Calculated properties

* polar tetragonal (P4mm) BaTiO3(001) slab between the (001) faces of two short-circuited platinum electrodes, 17 cation planes thick, ending in TiO2, fcc Pt strained to fit the film, abrupt single-domain model, with Nb in place of all the outermost cations at its top interface, polarized toward the top interface, reached by spontaneous reversal from the opposite polarity, planes counted from the interface that the polarization points away from: r2SCAN+rVV10 (remark: not checked against measurements) out-of-plane component of the cation–anion relative polar displacement for cation layer 13 0.15 Å, out-of-plane component of the cation–anion relative polar displacement for cation layer 14 0.14 Å, out-of-plane component of the cation–anion relative polar displacement for cation layer 15 0.15 Å, out-of-plane component of the cation–anion relative polar displacement for cation layer 16 0.14 Å, out-of-plane component of the cation–anion relative polar displacement for cation layer 17 0.37 Å
* a shorted capacitor of tetragonal (P4mm) PbZr0.5Ti0.5O3 (001) between Pt(001) electrodes, 16 cation planes thick, ending in (Zr,Ti)O2 below and PbO above, ordered alloy, fcc Pt strained to fit the film, abrupt single-domain model, polarized toward the top interface, planes counted from the interface that the polarization points away from: r2SCAN+rVV10 (remark: not checked against measurements) out-of-plane component of the cation–anion relative polar displacement for cation layer 13 0.35 Å, out-of-plane component of the cation–anion relative polar displacement for cation layer 14 0.46 Å, out-of-plane component of the cation–anion relative polar displacement for cation layer 15 0.36 Å, out-of-plane component of the cation–anion relative polar displacement for cation layer 16 0.53 Å